Simulation summary

formula; symmetry; case; method; remark; result
PbCaSr₂Se₄; No. 10; point defect Al_Pb, on 1 of 4 sublattice sites; DFT-r2SCAN; -; "total spin magnetic moment of the cell 1 Bohr magnetons; highest spin magnetic moment among all atomic sites 0.436 Bohr magnetons"
NiBaO₃; No. 186; point defect Mg_Ni, on 1 of 6 sublattice sites; DFT-PBEsol; -; "total spin magnetic moment of the cell 1.945 Bohr magnetons; highest spin magnetic moment among all atomic sites 0.222 Bohr magnetons"
scheelite-type WCaO₄; -; point defect Zr_Ca, 12.5% Zr doping; MS0; -; "total spin magnetic moment of the cell 2.001 Bohr magnetons; highest spin magnetic moment among all atomic sites 0.614 Bohr magnetons"
MnCdBr₄; No. 166; point defect Au_Mn, on 1 of 4 sublattice sites; rev-vdW-DF2; doubtful: the moment doesn't fit the electron count, so bands are partly filled on this k-mesh; "total spin magnetic moment of the cell 14.96 Bohr magnetons; highest spin magnetic moment among all atomic sites 4.402 Bohr magnetons"
HCuTlSeO5; P21/m; Sn substituting for Tl, 1 in 4; r2SCAN+rVV10; not the ground state; "total spin magnetic moment of the cell 3 Bohr magnetons; highest spin magnetic moment among all atomic sites 0.639 Bohr magnetons"
Al₂ZnTe₄; No. 111; point defect In_Zn, on 1 of 4 sublattice sites; DFT-HSE06; doubtful; "total spin magnetic moment of the cell 0.500 Bohr magnetons; highest spin magnetic moment among all atomic sites 0.126 Bohr magnetons"
Cs₂GeAs₂; No. 72; point defect Se_As, on 1 of 12 sublattice sites; DFT (LDA); -; "total spin magnetic moment of the cell 1 Bohr magnetons; highest spin magnetic moment among all atomic sites 0.212 Bohr magnetons"
Ag₃RbSe₂; No. 164; point defect Cl_Se, on 1 of 12 sublattice sites; DFT-r2SCAN; -; "total spin magnetic moment of the cell 1 Bohr magnetons; highest spin magnetic moment among all atomic sites 0.157 Bohr magnetons"
Hg₂CdS₃; No. 36; point defect Cu_Hg, on 1 of 12 sublattice sites; DFT-HSE06; doubtful; total spin magnetic moment of the cell 1 Bohr magnetons
Hf₂SSe₃; No. 156; point defect Nb_Hf (next to 3 S and 3 Se), on 1 of 8 sublattice sites; rev-vdW-DF2; -; "total spin magnetic moment of the cell 0.999 Bohr magnetons; highest spin magnetic moment among all atomic sites 0.533 Bohr magnetons"
rock-salt CdS; Fm-3m; Fe substituting for Cd, 1 in 27; DFT-PBEsol; doubtful: the moment doesn't fit the electron count, so bands are partly filled on this k-mesh; "total spin magnetic moment of the cell 4.75 Bohr magnetons; highest spin magnetic moment among all atomic sites 3.615 Bohr magnetons"
Al₂In₆P₅As₃; No. 1; point defect Sn_P (site 3 of 5), on 1 of 10 sublattice sites; BEEF-vdW; doubtful; "total spin magnetic moment of the cell 0.316 Bohr magnetons; highest spin magnetic moment among all atomic sites 0.052 Bohr magnetons"
GaSb; -; point defect Ta_Ga, 12.5% Ta doping; PBEsol+SOC; doubtful: the moment doesn't fit the electron count, so bands are partly filled on this k-mesh; "total spin magnetic moment of the cell 1.627 Bohr magnetons; highest spin magnetic moment among all atomic sites 0.840 Bohr magnetons; magnitude of the largest atomic orbital magnetic moment 0.194 Bohr magnetons"
Ga₆N₂P₃As; No. 156; point defect V_N⁰ (site 1 of 2), periodic cell with 36 atoms; DFT-PBEsol; doubtful; "total spin magnetic moment of the cell 0.373 Bohr magnetons; highest spin magnetic moment among all atomic sites 0.029 Bohr magnetons"
AuScO₃; No. 65; point defect V_Sc⁰, periodic cell with 30 atoms; BEEF-vdW; -; "total spin magnetic moment of the cell 2.943 Bohr magnetons; highest spin magnetic moment among all atomic sites 0.395 Bohr magnetons"
wolframite-type VInO₄; -; point defect P_O (2-fold site), 6.25% P doping; DFT-PBEsol; -; "total spin magnetic moment of the cell 1 Bohr magnetons; highest spin magnetic moment among all atomic sites 0.426 Bohr magnetons"
CaLi₄Sb₂; No. 166; point defect Mn_Li (11-fold site), on 1 of 28 sublattice sites; SCAN; doubtful: the moment doesn't fit the electron count, so bands are partly filled on this k-mesh; "total spin magnetic moment of the cell 4.75 Bohr magnetons; highest spin magnetic moment among all atomic sites 4.231 Bohr magnetons"
AlTlFr₂F₆; No. 225; point defect Ge_Al, 14.3% Ge doping; DFT-PBEsol; -; "total spin magnetic moment of the cell 1 Bohr magnetons; highest spin magnetic moment among all atomic sites 0.257 Bohr magnetons"
monoclinic VLaO₄; -; point defect P_O (site 2 of 4), on 1 of 16 sublattice sites; DFT-r2SCAN; -; "total spin magnetic moment of the cell 1 Bohr magnetons; highest spin magnetic moment among all atomic sites 0.398 Bohr magnetons"
KAsS₃; No. 4; point defect V_As⁰, periodic cell with 30 atoms; DFT (LDA); -; "total spin magnetic moment of the cell 0.998 Bohr magnetons; highest spin magnetic moment among all atomic sites 0.208 Bohr magnetons"
Nb₂Cu₃O₈; No. 2; point defect Ga_Nb, on 1 of 4 sublattice sites; r2SCAN+D3(BJ)-ATM; not the ground state; "total spin magnetic moment of the cell 4 Bohr magnetons; highest spin magnetic moment among all atomic sites 0.667 Bohr magnetons"
AuInTe2; -; neutral Au vacancy in a sheet, 32-atom cell; vdW-DF-C09; -; "total spin magnetic moment of the cell 1 Bohr magnetons; highest spin magnetic moment among all atomic sites 0.406 Bohr magnetons"
Ni₂PdSc; No. 123; point defect Cu_Pd, on 1 of 8 sublattice sites; EV93; doubtful; total spin magnetic moment of the cell 3.019 Bohr magnetons
ZnMoO4; P2/c; Cu substituting for Zn, 1 in 4; PBEsol+U; -; "total spin magnetic moment of the cell 0.999 Bohr magnetons; highest spin magnetic moment among all atomic sites 0.736 Bohr magnetons"
MgO; -; point defect Cr_Mg, on 1 of 27 sublattice sites; GAM; -; "total spin magnetic moment of the cell 4.001 Bohr magnetons; highest spin magnetic moment among all atomic sites 3.716 Bohr magnetons"
Zn₂Mg₂CsAs₃; No. 115; point defect V_As⁰ (4-fold site), periodic cell with 32 atoms; DFT-PBEsol; doubtful; "total spin magnetic moment of the cell 0.333 Bohr magnetons; highest spin magnetic moment among all atomic sites 0.035 Bohr magnetons"
scheelite ZrGeO₄; -; point defect Fe_Ge, on 1 of 8 sublattice sites; DFT (LDA); -; "total spin magnetic moment of the cell 4 Bohr magnetons; highest spin magnetic moment among all atomic sites 3.190 Bohr magnetons"
ilmenite-type SnCaO₃; -; point defect Sc_Sn, 25% Sc doping; DFT (LDA); -; "total spin magnetic moment of the cell 1 Bohr magnetons; highest spin magnetic moment among all atomic sites 0.155 Bohr magnetons"
wolframite-type MoNiO₄; -; point defect Cd_Ni, on 1 of 4 sublattice sites; r2SCAN+rVV10; not the ground state; "total spin magnetic moment of the cell 6 Bohr magnetons; highest spin magnetic moment among all atomic sites 1.663 Bohr magnetons"
Ga₇BAs₄Sb₄; No. 38; point defect Fe_Ga (site 3 of 5), on 1 of 14 sublattice sites; DFT-PBEsol; doubtful: the moment doesn't fit the electron count, so bands are partly filled on this k-mesh; "total spin magnetic moment of the cell 3.592 Bohr magnetons; highest spin magnetic moment among all atomic sites 2.731 Bohr magnetons"
Ba2MnS3; Pnma; Al substituting for Mn, 25% Al; mBEEF; "not the ground state; doubtful: the moment doesn't fit the electron count, so bands are partly filled on this k-mesh"; "total spin magnetic moment of the cell 14.66 Bohr magnetons; highest spin magnetic moment among all atomic sites 4.332 Bohr magnetons"
MgBaS₂O₈; No. 148; point defect V_Mg⁰, periodic cell with 48 atoms; DFT (LDA); -; "total spin magnetic moment of the cell 2 Bohr magnetons; highest spin magnetic moment among all atomic sites 0.126 Bohr magnetons"